First-principles data

Within rev-vdW-DF2, adsorbed H2 on Mo(321) with preadsorbed O at 10.8 atoms/nm² (surface cell area 1.11 nm²) is found to have an adsorption-induced work function change of -0.34 eV and a highest-frequency harmonic mode of the adsorbate of 3358 cm^-1.